Computed values

InZnAgTe3(310) surface (C222_1) | r²SCAN+rVV10 | γ_surf: 0.40 J/m^2
SbTe2(20-21) surface (P-3m1) | r²SCAN+rVV10 (remark: perhaps lowered by a distortion) | γ_surf: 0.26 J/m^2
Al5Cu5Sr2(010) surface (Amm2) | r2SCAN | γ_surf: 1.07 J/m^2
Ti2ScN2(10-1) surface (C2/m) | r2SCAN | γ_surf: 1.65 J/m^2
HgAg2GeSe2S2(110) surface (C2) | r²SCAN+rVV10 | γ_surf: 0.43 J/m^2
TbKTe4(111) surface (P4/nbm) | r2SCAN | γ_surf: 0.40 J/m^2
antiperovskite InLa3O(110) surface (Pm-3m) | r²SCAN+rVV10 | γ_surf: 1.29 J/m^2
Bi2Ga2Al2O9 (Pbam), (021) surface | r2SCAN | γ_surf: 1.14 J/m^2
Ca3GeN3(0001) surface (R-3) | r2SCAN | γ_surf: 1.01 J/m^2
K2Er2B2TeO10 (P21/c), (100) surface | r2SCAN | γ_surf: 0.80 J/m^2
MgCu2O4(103) surface (I4_1/amd) | r²SCAN+U | γ_surf: 1.09 J/m^2
TcFe6Si (Cmmm), (001) surface | r2SCAN | γ_surf: 2.29 J/m^2
MoZr3N6(110) surface (Cmc2_1) | r2SCAN | γ_surf: 0.98 J/m^2
copper magnesium tin selenide(101) surface (I-4) | r2SCAN | γ_surf: 0.44 J/m^2
Hg3Se2S(010) surface (Cc) | r2SCAN | γ_surf: 0.21 J/m^2
AlHg2CuS4(110) surface (I-42m) | r2SCAN | γ_surf: 0.39 J/m^2